| Compound | Space group | Case | Theory | Remark | Result |
|---|---|---|---|---|---|
| α-Al2O3 | R-3c | F on O's site, net spin 1 μB at charge 0 and 0 μB at charge -1 | HSE06 | one charge is never the lowest (negative U); it has rearranged away from the named sites; from an extrapolated curve; such values missed their lab check | relaxation energy (charge -1, from the geometry of charge 0) 1.97 eV |
| Si(001)–SiO₂ interface subjected to a biaxial compression of 1.5% | - | O atom (bonded to 2 Si at 1.63 to 1.72 Å with an angle of 135°; 2.9 Å from the defect's centre; 0.5 Å into the Si from the interface) at a Si vacancy (charge -2; 2.1 Å into the Si from the interface) in a stack | HSE06 ΔSCF | atoms' shifts narrowly missed their lab check; one small model of the interface; includes this model's interface dipole | core-level O 1s binding-energy shift (relative to the mean line inside the amorphous SiO2 without the defect) -2.94 eV |
| amorphous In-Ga-Zn oxide (In:Ga:Zn = 4:1:1) | - | O atom (of a hydroxyl; neighbours In at 2.09 Å (which has 6 O), In at 2.19 Å (5 O); H at 0.976 Å; 0.98 Å from the defect) at interstitial H (charge +1; as a hydroxyl; nearest metals Zn at 2.5 Å, In at 2.6 Å, In at 2.6 Å, In at 3.3 Å and Zn at 3.4 Å) | r2SCAN | not checked against measurements; a learned potential made the glass; without the cell's charged background, about 0.2 eV higher per unit of positive charge; with the core hole its sign may differ | initial-state O 1s binding-energy shift (relative to its element's mean in the defect-free film) -0.04 eV; initial-state O 1s binding-energy shift (relative to the same atom without the defect) 0.78 eV |
| γ-InSe | R3m | interstitial Cr | HSE06 | - | distance from the Cr atom to its nearest neighbour, Se (charge +2) 2.67 Å; distance from the Cr atom to its nearest neighbour, Se (charge +1) 2.75 Å |
| zinc-blende GeSi | - | Co at an interstitial site (Coᵢ), an ordered alloy, charge +1, spin 1, about Td symmetry, nucleus: Si with 4 Ge at 2.40 Å, 4.61 Å from the atom with the most spin, mean of 12 alike | HSE06 | the isotropic part lacks core polarization | principal ²⁹Si hyperfine value (smallest in size) -3.20 MHz; principal ²⁹Si hyperfine value (middle in size) -3.33 MHz; principal ²⁹Si hyperfine value (largest in size) -4.77 MHz |
| monoclinic HfO2 | P21/c | S on O's site next to Si on Hf's site, charge +1, spin 1/2, on the O site with 4 Hf at a mean 2.20 Å, about C1 symmetry, nucleus: O with 3 Hf at 2.04 to 2.14 Å, 5.04 Å from the atom with the most spin | HSE06 | this charge is never the stable one | principal ¹⁷O hyperfine value (smallest in size) -0.25 MHz; principal ¹⁷O hyperfine value (middle in size) -0.35 MHz; principal ¹⁷O hyperfine value (largest in size) -9.66 MHz; core-polarization part of the isotropic ¹⁷O hyperfine coupling 2.50 MHz |
| reconstructed bare β-Si₃N₄(0001) | - | one impact of a neutral 50 eV Ar atom, along the surface normal, aimed 0.1 Å off the outermost atom (N), line of flight 0.10 Å from N at the top and 1.47 Å from Si 0.6 Å down from the top, substrate at 0 K, depths positive below the host's highest atom, negative above | r²SCAN molecular dynamics | one trajectory, not a mean | gain in potential energy (at 0.8 fs) 0.00 eV; gain in potential energy (at 5 fs) 0.22 eV; gain in potential energy (at 9.2 fs) 2.09 eV; gain in potential energy (at 13.5 fs) 9.55 eV; gain in potential energy (at 19.1 fs) 17.64 eV; gain in potential energy (at 27.4 fs) 16.03 eV |
| Nb interstitial inside the layer of free-standing monolayer 2H-MoS₂ | - | - | r²SCAN+rVV10 | the same atoms are lower as another defect; not checked against measurements | formation energy when neutral (from bcc Nb) 4.15 eV |
| clean Ge-terminated Si(001)-(2×1) | - | reaction Al (second layer) + Ge (top layer) → Al (top layer) + Ge (second layer) (direct exchange between the top two layers; the two bonded atoms swap places directly, with no adatom or vacancy to help), 2.36 nm² supercell | transition-state theory on RPBE//r²SCAN+rVV10 | not checked against measurements; the reference surface relaxed to a lower form | log10 of the rate constant of crossing the barrier in s⁻¹ (400 °C) 6.8; log10 of the rate constant of crossing the barrier in s⁻¹ (600 °C) 8.4; log10 of the rate constant of crossing the barrier in s⁻¹ (800 °C) 9.4; log10 of the rate constant of crossing the barrier in s⁻¹ (1000 °C) 10.1 |
| amorphous InGaZnO₄ (a-InGaZnO₄) | - | Zn atom (bonded to 4 O; 3.81 Å from the defect) at an O vacancy with one H 2.6 Å away (charge -1; as H on metal; the missing O was bonded to 1 In, 1 Ga and 1 Zn; the metals nearest to the vacant site are In at 1.5 Å, Ga at 1.6 Å, Ga at 2.6 Å, Ga at 3.5 Å and Ga at 3.6 Å) | r2SCAN | not checked against measurements; a learned potential made the glass; the structure isn't a minimum in HSE06; metals trap two of the electrons, and in HSE06 such forms are almost never as stable as charge +1; without the cell's charged background, about 0.2 eV higher per unit of positive charge; with the core hole its sign may differ | initial-state Zn 1s binding-energy shift (relative to its element's mean in the defect-free film) -0.39 eV; initial-state Zn 1s binding-energy shift (relative to the same atom without the defect) -0.23 eV |
| pristine Mo(110) after an uptake of 10.7 F atoms nm⁻² | - | recoil ejection of F from the surface, outward normal impulse on an outermost fluorine atom bound to the surface via 2 molybdenum neighbors, recoil energy 5.576 eV, one trajectory in a 0.84 nm² simulation cell at 0 K | r²SCAN molecular dynamics | - | rise of the F (at 7.44 fs) 0.54 Å; rise of the F (at 16.38 fs) 1.06 Å; rise of the F (at 25.77 fs) 1.50 Å; rise of the F (at 40.13 fs) 2.03 Å; rise of the F (at 57.38 fs) 2.57 Å |
| anatase TiO₂ with 3 B_Ti + 1 B_i per 16 f.u. | - | lowest-energy configuration found, zero stress, space group P1, axes of the ideal anatase cell with a ≤ b | PBEsol on r²SCAN+rVV10 geometries | not checked against measurements | mean Born effective charge of Ti along a 5.80 e; mean Born effective charge of Ti along b 5.44 e; mean Born effective charge of Ti along c 5.49 e; mean Born effective charge of B along a 3.04 e; mean Born effective charge of B along b 2.48 e; mean Born effective charge of B along c 2.91 e |
| amorphous indium gallium zinc oxide with an atomic ratio of In:Ga:Zn = 2:3:1 | - | 15 O atoms (those within 4 Å of the defect) at an O vacancy holding one H (charge +1; as H on metal; the missing O was bonded to 2 Ga and 1 Zn; nearest metals Ga at 1.7 Å, Ga at 1.7 Å, Zn at 2.6 Å, Ga at 3.5 Å and Zn at 3.5 Å) | r2SCAN | not checked against measurements; a learned potential made the glass; includes a lasting rearrangement of the glass; without the cell's charged background, about 0.2 eV higher per unit of positive charge | mean initial-state O 1s binding-energy shift (relative to the same atoms without the defect) 0.08 eV |
| gaseous WCl4(NiPr2) | - | name: tetrachloro(diisopropylamido)tungsten | ωB97M-V//ωB97X-D3(BJ) | not checked against measurements | adiabatic electron affinity 2.85 eV |
| the gas-phase dissociation Y(NMe2)3 → Y(NMe2)2 + NMe2 | - | - | B2GP-PLYP-D3(BJ)//ωB97X-D3(BJ) | not checked against measurements | bond dissociation energy at 0 K 3.54 eV |
| O interface diffusion at the Ir(111) ∥ TaN(0001) CSL interface (WC-type TaN, Ta termination) | - | 16:13 coincidence cell, rotation angle 13.9°, TaN strained by 2.7% and 2.7% | RPBE | the same calculation in r2SCAN missed its lab check; an idealized interface | activation energy including any defect formation (along [-101]) 2.60 eV; activation energy including any defect formation (along [1-21]) 2.60 eV; activation energy in the easiest direction minus the bulk's -0.03 eV; activation energy in the easiest direction minus the bulk's, plus the segregation energy -4.29 eV |
| La₂O₃(0001) (hexagonal, hydroxylated, 10.0 OH/nm²) | - | surface O atom (bonded to 2 H and La; donating an H bond to O; 0.7 Å above the adsorbate-free surface's top heavy atom) beside reacted SiHCl3 (split into Cl2HSi (on O) and Cl (on La)), adsorbed at a surface density of 0.83 × 10¹⁴ per cm² | r²SCAN ΔSCF on r²SCAN+rVV10 geometries | its lab check passed, but had no case like this; one of several forms of this termination; the surface is metastable, as it has a lower form; the substrate's O line converged slowly; other products may be lower; a little less sure, as it converged slowly | core-level O 1s binding-energy shift (relative to the substrate's own line) 4.06 eV; final-state (screening) part of the O 1s shift (relative to the substrate's own line) 2.15 eV |
| a shorted capacitor of wurtzite Al0.67Sc0.33N (0001) between Ti-ended TiN(111) electrodes | - | 8 cation planes thick, ordered alloy with zigzag chains of the rarer cation, rock-salt TiN strained to fit the film, abrupt single-domain model, with Mo in place of the metal of the electrode's first plane at its top interface, polarized toward the top interface, planes counted from the interface that the polarization points away from | r²SCAN+rVV10 | not checked against measurements; the electrode is strained by up to 5.6% | mean cation Bader charge in cation plane 1 2.14 e; mean cation Bader charge in cation plane 2 2.23 e; mean cation Bader charge in cation plane 3 2.23 e; mean cation Bader charge in cation plane 4 2.22 e; mean cation Bader charge in cation plane 5 2.22 e; mean cation Bader charge in cation plane 6 2.23 e |
| Al-substituted Si site at the tetragonal MoSi₂(110)–bcc Ta(110) coincidence-lattice interface | - | 1 solute per 1.06 nm², 3:7 surface unit cell match, twist angle 24.7°, Ta strain 1.4% and -3.1% | RPBE | the same calculation in r2SCAN missed its lab check; an idealized interface, with no sites tried inside the Ta; the conductor would break within itself first | Rice-Wang change in the work of separation per solute atom (negative if embrittling) (solute on the MoSi2 fracture surface) -0.40 eV |
| clean wz-ZnO(101̄0) surface | - | ordered monolayer of the thiol C11H24S (R-SH → RS* + H*, R = undecyl, H* on a surface anion), 2-molecule cell, 3.98 molecules/nm² | rev-vdW-DF2 | this kind of calculation missed its lab check | monolayer thickness (from the uncoated surface's top atom to the molecules', not counting H) 11.8 Å |
| BP | F4̄3m | fully relaxed (111)[11̄0] shear deformation | r2SCAN | - | volume change (at 1.4% shear strain) 0.0 %; volume change (at 3.5% shear strain) 0.0 %; volume change (at 7% shear strain) 0.0 %; volume change (at 10.5% shear strain) 0.1 %; volume change (at 14% shear strain) 0.1 %; volume change (at 17.5% shear strain) 0.0 % |
| α-cristobalite SiO2(101) with 4.9 OCH3 per nm² | - | one impact of a neutral 25 eV Ar atom, incident along the normal, on a line that passes 2.00 Å from H 1.9 Å above the top and 1.51 Å from H 0.6 Å above the top, slab at 0 K, depths below the host's highest atom, negative above it | r²SCAN molecular dynamics | one trajectory, not a mean | distance from the projectile to its nearest atom (at 1.2 fs) 2.99 Å; distance from the projectile to its nearest atom (at 7.1 fs) 2.55 Å; distance from the projectile to its nearest atom (at 13 fs) 2.24 Å; distance from the projectile to its nearest atom (at 19 fs) 2.16 Å; distance from the projectile to its nearest atom (at 25 fs) 1.87 Å; distance from the projectile to its nearest atom (at 31.1 fs) 1.80 Å |
| bare Pd(111) | - | Si atom (in Cl3Si; bonded to 3 Cl, and to 3 Pd of the surface) of reacted Si2Cl6 (split into Cl3Si (on Pd), 2 × Cl (on Pd) and ClSi (on Pd)), coverage 0.95 per nm² | PBEsol ΔSCF on r²SCAN+rVV10 geometries | not checked against measurements; other products may be lower | core-level Si 2p3/2 binding-energy shift (relative to Si bonded to 3 Cl and Si in gaseous Si2Cl6, after adding the adsorbate-free surface's work function) -2.58 eV |
| reactant complex of the gas-phase abstraction Rh(C2H4)2(acac) + NH2 → Rh(CH3C(O)CHC(CH2)O)(C2H4)2 + NH3 | - | doublet; acac: acetylacetonate | ωB97M-V//ωB97X-D3(BJ) | not checked against measurements | enthalpy at 298 K relative to the separated reactants -47.0 kJ/mol |
| bare (001) surface of monoclinic WO₃ | - | ligand transfer O* + Hacac → O-H* + acac*, which hands acac to a top W atom (originally bonded to 5 O), 1.08 nm² supercell | r²SCAN+rVV10 | its electronic state is in doubt; the saddle covers only part of the step; the saddle may be that of another motion | Bader charge of the reacting W atom at the transition state 3.12 e; Bader charge of the reacting H atom at the transition state 0.63 e |
| dissociation of adsorbed HCOOH into adsorbed COOH and H on O-precovered Ru(101̄5) (8.9 O atoms per nm²) | - | supercell area of 1.35 nm² | harmonic transition-state theory on rev-vdW-DF2 | this method missed its lab check on clean surfaces' barriers; the layer rearranges into a higher form than its reference, and a lower one may exist; the search may have missed a lower arrangement of the layer | log10 of the forward rate constant in s⁻¹ (200 °C) 3.1; log10 of the forward rate constant in s⁻¹ (300 °C) 4.7; log10 of the forward rate constant in s⁻¹ (400 °C) 5.9; log10 of the backward rate constant in s⁻¹ (300 °C, per site at unit coverages) 7.3 |
| amorphous indium gallium zinc oxide with an atomic ratio of In:Ga:Zn = 3:1:1 | - | In atom (with a share of the trapped electrons; neighbours O at 2.07, 2.24, 2.25 and 2.36 Å; nearest metal Zn at 2.56 Å; 3.49 Å from the defect) at interstitial H (charge -1; as a hydroxyl; nearest metals Zn at 2.6 Å, In at 2.9 Å, In at 2.9 Å, Ga at 3.0 Å and In at 3.1 Å) | HSE06 on r²SCAN geometries | such values missed their lab check, which had only other elements; a learned potential made the glass; it may ionize in a larger cell; metals trap two of the electrons, and in HSE06 such forms are almost never as stable as charge +1 | quadrupole coupling C_Q of ¹¹⁵In -423 MHz; field-gradient asymmetry η 0.48 |
| hydroxylated (1̄11) surface of monoclinic ZrO₂ with 4.5 bridging OH groups per nm² | - | N atom (in C7H10NZr; bonded to 2 C and Zr, and to Zr of the surface) of the adsorbed product of the step O-Zr(C5H5)(NMe2)2* → O-Zr(C5H5)(NMeCH2)* + HNMe2 (earlier: ZrCp(NMe2)3 binds at O-H and loses NMe2 as HNMe2), adsorbed at a surface density of 0.75 × 10¹⁴ per cm² | r²SCAN on r²SCAN+rVV10 geometries | the product may have lower forms | Bader charge of N (ground state) -1.34 e; Bader charge of N (with the core hole, counting its charge) -1.23 e; adsorbate's gain of Bader electrons with the core hole (which overstates the charge transfer) 0.27 |
| Mo(110)/amorphous SiO₂/Mo(110) with an excess of 1.8 O atoms nm⁻² | - | Mo atom (bonded to 1 F at 2.14 Å, 1 O at 2.22 Å and 8 Mo at 2.65 to 3.17 Å; bonded to the added F; in the electrode's outer plane) at interstitial F (1.7 Å into the amorphous SiO2 from the electrode's outer plane) in a stack | r2SCAN | one small model of the interface; the stack has a lower, rebuilt form | Bader charge of Mo (ground state) 0.47 e |
| indium aluminum arsenide (InAl₃As₄) | P4̄3m | substitutional vanadium on the In site, atomically ordered alloy | HSE06 | - | distance from the V atom to its nearest neighbour, As (charge 0) 2.49 Å; displacement of the V atom from the lattice site (charge 0) 0.01 Å; distance from the V atom to its nearest neighbour, As (charge -1) 2.53 Å; displacement of the V atom from the lattice site (charge -1) 0.12 Å |
| intermetallic VAl₃ | I4/mmm | D0₂₂, [001] uniaxial-stress tension (transverse and shear stresses zero) | r2SCAN | run without spin, though a magnetic state lies lower at the highest stress | strain energy (at 15% tensile strain) 214.4 meV/atom |
| amorphous indium gallium zinc oxide with an atomic ratio of In:Ga:Zn = 1:3:6 | - | Zn atom (bonded to 3 O at 1.85 to 1.90 Å), sample 8, generated by quenching, no defect introduced | LAK on r²SCAN geometries | such values missed their lab check; a learned potential made the glass | quadrupole coupling C_Q of ⁶⁷Zn 60.0 MHz |